r2SCAN+D3(BJ)-ATM predicts that Sr<sub>2</sub>MgTeO<sub>6</sub> (space group C2/m) has a static dielectric constant ε<sub>0</sub> of 14.

r2SCAN predicts that Mg<sub>2</sub>In<sub>2</sub>O<sub>5</sub> (space group R3m) (-1.5% strain applied along the [0001] axis) has a static dielectric constant ε<sub>0</sub> of 12.

r2SCAN+D3(BJ) gives MgCdSnS3 (space group P3m1) a static dielectric constant ε<sub>0</sub> of 52.

r2SCAN gives InGa<sub>3</sub>Al<sub>4</sub>P<sub>8</sub> (space group R3m) a static dielectric constant ε<sub>0</sub> of 11.

r2SCAN predicts that MgCdZn<sub>2</sub>TeS<sub>3</sub> (space group Cm) has a static dielectric constant ε<sub>0</sub> of 9.

PBEsol predicts that ordered Sn<sub>0.75</sub>Si<sub>0.25</sub>O<sub>2</sub> (space group Immm) has a static dielectric constant ε<sub>0</sub> of 15.

PBEsol predicts that hafnium germanate (space group P-42<sub>1</sub>m) (remark: doubtful: two programs disagree under PBEsol) has a static dielectric constant ε<sub>0</sub> of 27.

r2SCAN predicts that Ba<sub>4</sub>PoTe<sub>3</sub> (space group Pm-3m) (+2.4% (001) biaxial strain, out-of-plane dimension fixed) has a static dielectric constant ε<sub>0</sub> of 13.